Calculations on bcc Mo(100) with an ordered adlayer of one H atom per primitive surface cell (primitive 2D unit cell of the surface) with r2SCAN meta-GGA (remark: the bare face reconstructs in a wider cell; the layer's order was imposed) yield a mean Mo-H bond length between added atoms and the substrate of 1.89 Å.